Computed values

a-InGaZnO (In:Ga:Zn = 3:1:1), O atom (bonded to 2 In and 1 Ga at 1.86 to 2.07 Å), defect-free, melt-quenched sample 1 by r²SCAN (remark: such values missed their lab check; a learned potential made the glass) => electric quadrupole coupling constant C_Q of the O-17 nucleus 3.64 MHz, EFG asymmetry parameter η 0.81